[r2SCAN] amorphous InGaZnO4 of low density (5.53 g/cm³), In atom (bonded to 5 O; 3.66 Å from the defect) at an O vacancy holding one H (charge +1; as H on metal; the missing O was bonded to 3 Ga and 1 Zn; nearest metals Ga at 2.1 Å, Zn at 2.2 Å, Ga at 2.4 Å, Ga at 2.5 Å and Ga at 3.1 Å) (remark: not checked against measurements; a learned potential made the glass; the structure isn't a minimum in HSE06; without the cell's charged background, about 0.2 eV higher per unit of positive charge; with the core hole its sign may differ): In 1s XPS binding energy shift (initial-state approximation) referenced to the mean of all In sites in the defect-free film = 0.34 eV, In 1s binding energy shift in the initial-state approximation, relative to the same atom without the defect = 0.43 eV